Compound	Space group	Functional	Result
trigonal La3Ag2In	P-3m1	r²SCAN	magnetic polarization J 0.027 T; spin polarisation P(E_F) 28 %
monoclinic Na2Cu2MnSe4	C2/m	r²SCAN	magnetic polarization J 0.23 T; spin polarisation P(E_F) 56 %
Sr14Al8As3	R-3	r²SCAN	magnetic polarization J 0.037 T; spin polarisation P(E_F) 59 %
MnCrTi(PO4)3	R3c	r2SCAN+U	magnetic polarization J 0.11 T
Fr2EuP2O7	C2/c	r²SCAN	magnetic polarization J 0.38 T
Y2GaTe	Cmcm	r2SCAN+rVV10	magnetic polarization J 0.019 T; spin polarisation P(E_F) -6 %
monoclinic Tl2Pb2OsO6	C2/m	r²SCAN	magnetic polarization J 0.12 T; spin polarisation P(E_F) 100 %
rhombohedral Sc3Ni8Ag	R3m	r²SCAN	magnetic polarization J 0.035 T; spin polarisation P(E_F) -12 %